Q: What does HSE12 give for a (001)-oriented surface of NbNiB₂ (No. 62) (film 8.1 angstroms in thickness)?
A: The E_vac − E_F is 4.6 eV.